Computed values

[r²SCAN] Si-terminated fluorite CoSi2(111) with one adsorbed Ta atom per cell, cut with its top layer 0.77 Å above the next (Co) layer, 147 Å² surface cell: mean Co-Ta bond length between added atoms and the substrate = 2.56 Å, mean Si-Ta bond length between added atoms and the substrate = 2.50 Å